Calculated properties

InGaB2As2P2 [P1] / r2SCANh (remark: doubtful: it includes the strain energy of another functional's geometry) / mixing energy relative to InGaB2As4 and InGaB2P4 in the Cm structure 13.01 meV atom⁻¹